Sn3Pd3Mg2 (space group No. 193) by r2SCAN -> DOS at EF 0.36 per eV per atom